- In2AuPd (P-3m1): r2SCAN+SOC calculated electronic band gap 0.00 eV
- Cu2AgMg(100) slab (I4/mmm), film thickness 7.7 Å: SCAN+rVV10 calculated electronic band gap 0.00 eV
- Al2TaTi3C2 (P3m1): hybrid DFT (HSE06) calculated electronic band gap 0.00 eV
- Cd2SnPbP3Sb (P1): hybrid DFT (HSE06) calculated electronic band gap 0.26 eV
- CsRbAu2S4 (P4/m): hybrid DFT (HSE06) calculated electronic band gap 2.12 eV
- Bi2In2CuAg (F222): BEEF-vdW calculated electronic band gap 0.00 eV
- Zn3TiSc2 (P4/mmm): hybrid DFT (HSE06) calculated electronic band gap 0.00 eV
- GaZr2(10-10) slab (P6_3/mmc), film thickness 16.7 Å: hybrid DFT (HSE06) calculated electronic band gap 0.00 eV [lab value: bulk GaZr2 (C16, I4/mcm): band gap = 0 eV (a metal, no gap)]
- Al2Cu2Ca (P4/nmm): r2SCAN+rVV10 calculated electronic band gap 0.00 eV
- AlPd6La2(10-11) slab (R-3m), film thickness 9.6 Å: hybrid DFT (HSE06) calculated electronic band gap 0.00 eV
- Ni2PdCo(11-20) slab (R3m), film thickness 7.7 Å: DFT (PBEsol) calculated electronic band gap 0.00 eV
- Ag3Mg4Ge(11-20) slab (R-3m), film thickness 11.6 Å: HSE12s calculated electronic band gap 0.00 eV
- Bi4S3Se3 (Pmc21), (010) surface, 11.5 Å film: HSEsol calculated electronic band gap 1.97 eV
- Zn2Ag3CuSr4 (Cm): BEEF-vdW calculated electronic band gap 0.00 eV
- InBa4O, (001)-oriented slab, film thickness ~9 Å, plane indexed on the ordered lattice, Sr replacing the outermost Ba atoms: rev-vdW-DF2 calculated electronic band gap 0.00 eV
- Pd2YSi(100) slab (Pnma), film thickness 3.6 Å: DFT (r2SCAN) calculated electronic band gap 0.00 eV
- BiScSe3(010) slab (P2_1/m), film thickness 7.9 Å: hybrid DFT (HSE06) calculated electronic band gap 2.15 eV
- SrAuAg (P-6m2), (11-20) surface, 4.7 Å film: hybrid DFT (HSE06) calculated electronic band gap 0.00 eV
- MoYN3(100) slab (Ama2), film thickness 11.2 Å: hybrid DFT (HSE06) calculated electronic band gap 2.52 eV
- cobalt dioxide (CoO2) (R-3m), 2D sheet, layer count 4: DFT (r2SCAN) calculated electronic band gap 0.00 eV
- TiZr2HfS8 (P2): DFT (LDA) calculated electronic band gap 0.59 eV
- Li4CuNBr2 (Immm), (100) surface, 7.3 Å film: HISS+SOC calculated electronic band gap 2.19 eV
- MgRh2Si (Cmcm), (001) surface, 7.0 Å film: hybrid DFT (HSE06) calculated electronic band gap 0.00 eV
- Ga2Ir4Ca4SiGe (I4mm): hybrid DFT (HSE06) calculated electronic band gap 0.00 eV